First-principles data

| Crystal | Space group | Case | Functional | Result |
|---|---|---|---|---|
| (11-20) trigonal In3GaN3As surface | P3m1, No. 156 | 7.1 Å thick | PBEsol | valence band maximum below the vacuum level 4.6 eV |
| NiCu2 | - | film with its surfaces parallel to the (010) planes, ~11 Å thick, outermost Cu replaced by Ag | PBEsol | nearest-neighbor distance averaged over all atoms 2.453 Å; thickness d from the bottommost to the topmost atom 9.446 Å; shortest interatomic distance between a substituted site and the remainder of the film 2.461 Å |